Simulation summary

Q: What does HSE06 ΔSCF on r2SCAN+rVV10 geometries give for a P atom (in C4H12N2P; bonded to 2 N, and to O of the surface) of the adsorbed product of the step O-H* + P(NMe2)3 → O-P(NMe2)2* + HNMe2 on α-cristobalite SiO2(101) slab with single (Q3) silanols at a coverage of 4.9 nm⁻² (coverage 0.61 per nm²) (remark: not checked against measurements; the product may have lower forms)?
A: The core-level P 2p3/2 binding-energy shift (relative to P bonded to 3 N in gaseous P(NMe2)3) is 1.43 eV.

Task: estimate the PBEsol ΔSCF on r2SCAN+rVV10 geometries result for a P atom (bonded to 3 H, and to 2 Co of the surface) of intact adsorbed PH3 on pristine Co(0001) (coverage 1.19 per nm²) (remark: not checked against measurements; at best metastable, as a reacted form is lower).
Answer: EB(P 2p3/2) + Φ(adsorbate-free surface) − EB(P 2p3/2 of P bonded to 3 H in gas-phase PH3) -1.66 eV

Q: What does r2SCAN ΔSCF on r2SCAN+rVV10 geometries give for a P atom (bonded to 3 H, and to Hf of the surface) of intact adsorbed PH3 on amorphous HfO2 with 6.7 F per nm² (coverage 0.84 per nm²) (remark: not checked against measurements; one small patch, and a learned potential made the glass; the surface is metastable, as it has a lower form; a bond of the surface opens)?
A: The P 2p3/2 XPS peak shift in binding energy, referenced to P with 3 bonded H neighbours in PH3 vapour is 0.24 eV, the initial-state contribution to the P 2p3/2 core-level shift relative to P bonded to 3 H in gas-phase PH3 is 1.59 eV and the P 2p3/2 core-level shift minus its initial-state part, relative to P bonded to 3 H in gas-phase PH3 is -1.35 eV.